Calculated properties

Crystal, Symmetry, Functional, Result
Ga2Au4CuY, R-3m, r²SCAN, average Y Bader charge 1.86 e; average Cu Bader charge 0.35 e; average Au Bader charge -0.83 e; average Ga Bader charge 0.55 e
RbVBr3, P63cm, r2SCAN+U+rVV10, average Rb Bader charge 0.88 e; average V Bader charge 1.33 e; average Br Bader charge -0.73 e